First-principles data

r²SCAN+rVV10 run on IrScO₄ in No. 14 finished: crystal density = 7.53 g/cc, energy relative to the most stable decomposition products = 29 meV/atom, cohesive energy (E_coh) = 5.97 eV per atom
r2SCAN run on V₆YS₈ in No. 10 finished: maximum on-site magnetic moment = 2.21 Bohr magnetons, μ0M = 0.00 T, energy by which FM order is favored over the best competing order = -151.1 meV per magnetic atom
r2SCAN run on Be₃ZnSe₃S in No. 31 finished: shear modulus = 50 GPa, elastic modulus = 123 GPa
r2SCAN run on Cu₂AgBa₃S₃F₃ in No. 59 finished: enthalpy of formation = -2.3 eV per atom
HSE06 run on Al₃BeSiAs₅ in No. 3 finished: V/N = 21 Å³ per atom
LDA run on Be₂Ta₃Si in No. 63 finished: bulk modulus K = 220 GPa
r2SCAN run on Li24CuZn7P4 in P3m1 finished: enthalpy of formation = -0.4 eV per atom
r2SCAN run on Hf₃C₂N in No. 164 finished: V/N = 12 Å³ per atom
r2SCAN run on Rh2TiGe in I4/mmm, (102) surface finished: E_vac − EF = 3.9 eV
HSE06 run on stannite Ag2CdGeSe4 in I-42m finished: calculated band-gap energy = 0.9 eV
r2SCAN run on Ga₂GeS in No. 115 finished: enthalpy of formation = -0.3 eV per atom
r²SCAN+U run on Mo₇VCa₈O₃₂ in No. 81 finished: enthalpy of formation = -2.6 eV per atom